| Crystal | Symmetry | Case | Method | Remark | Result |
|---|---|---|---|---|---|
| MFM capacitor of tetragonal (P4mm) KNbO3 (001) with its TiN(001) top and bottom electrodes shorted | - | 17 cation planes thick, ending in KO, rock-salt TiN strained to fit the film, abrupt single-domain model, polarity named as it started, planes counted from the interface that the polarization points away from | r2SCAN+rVV10 | not checked against measurements; the electrode is strained by up to 6.0%; the film lost most of its polarization as it relaxed | density of states at the Fermi level in cation plane 13 0.0091 per eV per cation; density of states at the Fermi level in cation plane 14 0.58 per eV per cation; density of states at the Fermi level in cation plane 15 0.0067 per eV per cation; density of states at the Fermi level in cation plane 16 0.55 per eV per cation; density of states at the Fermi level in cation plane 17 0.016 per eV per cation |
| amorphous SiO2 with 4.1 OH/nm² | - | gain peak (mostly the antisymmetric Si-O stretch of O bonded to two Si) in the infrared difference spectrum (after less before, reacting groups only, field normal to the surface, 20 cm-1 line width) of the step O-H* + SiMe3(NMe2) → O-SiMe2(NMe2)* + CH4, 1.5 nm² cell | r2SCAN+rVV10 | such values missed their lab check in r2SCAN+rVV10; one small patch, and a learned potential made the glass; noisy force constants; the product may have lower forms | harmonic wavenumber 1133 cm-1 |
| amorphous InGaZnO4 (a-InGaZnO4) | - | O atom (bonded to 2 In and 1 Ga; 3.42 Å from the defect) at an O vacancy holding two H (charge 0; as two H on metals; the missing O was bonded to 1 In and 2 Ga; nearest metals Ga at 2.0 Å, Ga at 2.0 Å, In at 2.4 Å, Zn at 2.9 Å and Zn at 3.0 Å) | HSE06 on r2SCAN geometries | such values missed their lab check; a learned potential made the glass | quadrupole coupling C_Q of ¹⁷O 4.14 MHz |
| Mo(110) with adsorbed Mo(CO)6 | - | - | optB88-vdW//rev-vdW-DF2 | the same calculation in rev-vdW-DF2 missed its lab check on binding energies | harmonic free energy of adsorption at 10 Pa (200 °C) -2.96 eV; harmonic free energy of adsorption at 10 Pa (300 °C) -2.65 eV; harmonic free energy of adsorption at 10 Pa (400 °C) -2.33 eV |
| dissociation of [Fe(NH3)2(H2O)4]³⁺ into [Fe(NH3)2(OH)(H2O)3]²⁺ and H⁺ in water | - | - | ωB97M-V/C-PCM//B3LYP-D4 with no outer waters and a literature proton hydration energy | the same calculation in ωB97M-V/SMD missed its lab check | pKa at 25 °C -12.7 |
| vapor-phase ligand metathesis of SiHCl3 with AlI3 giving SiCl3I and AlHI2 | - | - | transition-state theory with Eckart tunneling on ωB97M-V//ωB97X-D3(BJ) | not checked against measurements | log10 of the reaction probability per collision (100 °C, high-pressure limit) -19.0; log10 of the reaction probability per collision (200 °C, high-pressure limit) -16.2; log10 of the reaction probability per collision (300 °C, high-pressure limit) -14.5; log10 of the reaction probability per collision (400 °C, high-pressure limit) -13.2 |
| gaseous Si(allyl)Cl3 | - | name: (allyl)trichlorosilane | ωB97X-D3(BJ) | - | zero-point energy 2.100 eV |
| amorphous In-Ga oxide (In:Ga = 1:5) | - | In atom (bonded to 5 O; 3.94 Å from the defect) at an O vacancy holding two H (charge +2; as one H on metal and a hydroxyl; the missing O was bonded to 1 In and 3 Ga; nearest metals Ga at 1.9 Å, Ga at 2.2 Å, Ga at 2.3 Å, In at 2.5 Å and Ga at 3.6 Å) | HSE06 on r2SCAN geometries | such values missed their lab check, which had only other elements; a learned potential made the glass | quadrupole coupling C_Q of ¹¹⁵In 342 MHz |
| gaseous Si(NMe2)2(OEt) | - | name: bis(dimethylamido)(ethoxo)silicon | B2GP-PLYP-D3(BJ)//ωB97X-D3(BJ) | not checked against measurements | vertical ionization energy 6.64 eV; adiabatic ionization energy 5.13 eV; vertical electron affinity 0.22 eV; adiabatic electron affinity 1.05 eV; anion vertical detachment energy 1.74 eV |
| CaPd2P2 | I4/mmm | r2SCAN structure | LAK | - | product ρλ of resistivity and mean free path (constant mean free path, along a) 16.2 ×10⁻¹⁶ Ω m²; product ρλ of resistivity and mean free path (constant mean free path, along c) 9.72 ×10⁻¹⁶ Ω m²; product ρλ of resistivity and mean free path (constant mean free path, from the conductivity's mean over directions) 13.3 ×10⁻¹⁶ Ω m² |
| layered hexagonal AlN alloyed with Zn and Zr (12.5% and 12.5% of the cation sublattice, respectively), flat layers imposed | - | stress-free, one quasi-random Al36Zn6Zr6N48 cell | HSE06 on r2SCAN+rVV10 geometries | not checked against measurements | highest filled level relative to the wurtzite phase's (aligned at the anions) 0.90 eV; lowest empty level relative to the wurtzite phase's (aligned at the anions) 0.16 eV |
| gaseous In(C5Me5)Me | - | name: methyl(pentamethylcyclopentadienyl)indium | ωB97M-V//ωB97X-D3(BJ) | not checked against measurements; a structure keeps a stray imaginary mode | adiabatic electron affinity (the anion is rearranged) 1.66 eV; anion vertical detachment energy (the anion is rearranged) 2.41 eV |
| isolated neutral Na–Cu diatomic system | - | lowest electronic state found, relative to the separate atoms | scalar-relativistic LDA | not checked against measurements | interaction energy (0.15 Å apart) 10713.1 eV; interaction energy (0.2 Å apart) 6112.5 eV; interaction energy (0.25 Å apart) 3886.1 eV; interaction energy (0.3 Å apart) 2570.2 eV; interaction energy (0.35 Å apart) 1724.7 eV; interaction energy (0.4 Å apart) 1192.4 eV |
| Nb (niobium) | #229 | C interstitial at the (112) CTB, after sliding sideways from the ideal structure | PBEsol on r2SCAN geometries | not checked against measurements; may be too low, as whole planes slid; may not be converged with the cell's size | segregation energy (on the lowest site in the fault, negative if bound) -0.033 eV |
| the aqueous oxidation of the Ge-Si bond of GeF3-SiH3 (a cluster model of SiGe) by H2O2 | - | 3 further explicit waters, etchant at 1 mol/L, multistep oxidation | PBE0-D3(BJ)/SMD//B3LYP-D4 | this method missed its lab check | Gibbs energy of the reactant complex relative to the separated reactants (25 °C) 25.1 kJ/mol; Gibbs energy of the intermediate relative to the separated reactants (with the bond broken and nothing in its place, 25 °C) -41.3 kJ/mol; Gibbs energy of the second transition state relative to the separated reactants (Ge-O forms, O-O breaks and H transfer, 25 °C) 2.3 kJ/mol; Gibbs energy of the product complex relative to the separated reactants (25 °C) -420.1 kJ/mol |
| BaTiO3(001) thin-film capacitor (polar tetragonal P4mm phase) with Ni-terminated NiAl(001) electrodes at zero bias (short circuit) | - | 16 cation planes thick, ending in TiO2 below and BaO above, CsCl-type NiAl strained to fit the film, abrupt single-domain model, polarized toward the top interface | RPBE on r2SCAN+rVV10 geometries | not checked against measurements; a band edge is near the Fermi level in r2SCAN+rVV10, so carriers may spill into the film | out-of-plane electric field in the film (negative if it opposes the polarization) 0.0 MV/cm |